DFT results

- amorphous SiO2 with 1.4 free OH per nm², etch step (*O)3SiF + HF(g) + H2O(g) → (*O)2SiF2 + *OH + H2O(g) (HF breaking the Si-O back bond, with H2O as the proton's relay), at the Si that starts bonded to F at 1.58, O at 1.63, O at 1.63 and O at 1.65 Å, whose 1.65 Å bond breaks, 1.45 nm² cell: r²SCAN+rVV10 (remark: one patch of a glass that a learned potential made; one site of one small amorphous model; the surface is metastable, as it has a lower form) highest occupied orbital energy of the initial slab on the absolute vacuum scale -8.04 eV, lowest unoccupied orbital energy of the initial slab on the absolute vacuum scale -2.21 eV